Simulation summary

Formula	Space group	Method	Remark	Result
C3TaTi2	Pnma, #62	r2SCAN meta-GGA	-	Ti 3d partial density of states at the Fermi level per eV per Ti atom 0.37; Ta 5d partial density of states at the Fermi level per eV per Ta atom 0.30; C 2p partial density of states at the Fermi level per eV per C atom 0.14
PtSc2Sn2	C2/m, #12	r2SCAN meta-GGA	-	electronic density of states N(E_F) with SO coupling 0.66 per eV per atom
F5Hg2Si	Cm, #8	r2SCAN+rVV10	-	unscreened Drude plasma energy 3.49 eV; lowest bare plasma energy over all polarisations 0.11 eV; first (lowest) plasmon energy 3.68 eV; interband absorption onset energy 7.91 eV; photon-energy span of the clear window above the plasmon 4.23 eV; plasmonic quality factor −ε_1/ε_2 at 633 nm 2.3
AlLa2Ni3Sn4	P-4m2, #115	r2SCAN meta-GGA	-	unscreened Drude plasma energy 3.99 eV; lowest bare plasma energy over all polarisations 2.50 eV; first (lowest) plasmon energy 13.81 eV; total solar absorptance of an opaque surface 47 %; visible transmittance T_vis at a film thickness of 10 nm 28 %; spectral width of the indefinite-permittivity range 0.00 eV
AlAuMg	P-62m, #189	r2SCAN meta-GGA	-	mean interband ε″ (800–2500 nm) 60
MoNb4Ti4	I4/mmm, #139	r2SCAN meta-GGA	-	Bader volume averaged over Ti sites 12.7 Å^3; Bader volume averaged over Nb sites 20.4 Å^3; Bader volume averaged over Mo sites 23.1 Å^3
Sb3SeSn4	Cmmm, #65	r2SCAN+rVV10	-	shortest Sn–Se distance 3.02 angstrom; shortest Sn–Sb distance 3.03 angstrom
Zr3Zn4Ga2	C2/m	r2SCAN meta-GGA	-	formation energy -0.50 eV atom⁻¹
O3-potassium chromite	-	r2SCAN+U	-	electric field gradient (EFG) V_zz at potassium nuclei -7.52 ×10²¹ V/m²; potassium electric field gradient (EFG) asymmetry parameter 0.01; size of the K NMR quadrupolar coupling C_Q 11.0 MHz; highest pure quadrupole resonance frequency of potassium 5.48 MHz; electric field gradient (EFG) V_zz at chromium nuclei 1.59 ×10²¹ V/m²; chromium electric field gradient (EFG) asymmetry parameter 0.10
Cu2MgO4	Pbcm	r2SCAN meta-GGA	-	number of 3d electrons per copper atom in filled states 9.0; Cu 3d-band center vs. VBM (occupied states) -2.77 eV; number of 2p electrons per oxygen atom in filled states 5.1; O 2p-band center vs. VBM (occupied states) -2.89 eV
Ge4NiPd3	Pm, #6	r2SCAN meta-GGA	-	mean atomic volume 15.4 Å³ per atom
Ag12Ga7Mg2	P-3, #147	r2SCAN meta-GGA	-	shortest Ag–Ga distance 2.65 angstrom; minimum Mg–Mg interatomic distance 2.96 angstrom
F6PuRa	R-3m, #166	r2SCAN meta-GGA	-	Pu magnetic moment 3.51 μ_B
Nb8W2Mo	C2/m	r2SCAN meta-GGA	metallic, and in good metals electrons carry most of the heat	ratio of bulk to shear moduli (K/G) 4.91; compressional wave velocity 4.96 km/s; sound velocity v_T (shear mode) 1.98 km/s; average elastic wave velocity v_m 2.25 km/s; T_Debye 259 K; minimum lattice thermal conductivity κ_min 0.74 W m⁻¹ K⁻¹
ammonium sulphate ((NH4)2SO4)	Pna2_1, #33	r2SCAN+rVV10	-	energy spacing of the two uppermost valence bands 0.00 eV
Na2Li2PdO4	C2/m	r2SCAN shifted to the HSE06 gap	-	lowest photon energy with direct absorption coefficient α_dir ≥ 1 μm⁻¹ 2.97 eV; calculated absorption edge offset above E_g 0.36 eV; lowest photon energy with direct absorption coefficient α_dir ≥ 10 μm⁻¹ 3.51 eV; direct-transition absorption coefficient α(589 nm) 0.00 per μm; ideal solar cell efficiency for a 0.5 μm thick absorber with direct absorption only 4.5 %